First-principles data

formula & case & method & remark & mean length of the bonds involved in the stretch [Å] \\
\hline
Si(100)-2×1 saturated with one NH2 and one H per dimer (NH2 groups aligned on one side of the row) & band of the antisymmetric N-H stretch of NH2 bonded to Si (one mode per cell) at the reacting site after the step N-H* + SiMe3(NMe2) → N-SiMe3* + HNMe2, 1.2 nm² cell & rev-vdW-DF2 & the product may have lower forms & 1.025 \\
α-cristobalite SiO2(101) with 4.9 single silanols per nm² & band of the O-H stretch of weakly hydrogen-bonded OH bonded to Si (the higher in wavenumber of 2 such; 2 modes per cell) at the reacting site after the step O-H* + HfCl4 → O-HfCl3* + HCl, 1.6 nm² cell & DFT-PBEsol & the product may have lower forms & 0.978 \\